First-principles data

At the HSE level, an N dangling bond (backed by three Ga) near the interface of Si3N4 on GaN(1-100) (1.0 Å into the GaN from interface 2, total charge 0, reaction: N• + H2 → N-H + H) (remark: one path at one site in one model; a doubtful saddle; no saddle lies above both ends; more than one step, with one saddle converged; not checked against measurements) shows a saddle-point energy relative to the neutral dangling bond and H2 at infinite separation of 1.06 eV.